First-principles data

* LaYO3 in P-3m1, pressure: 2.5 GPa: PBEsol volume 14.3 Å³ per atom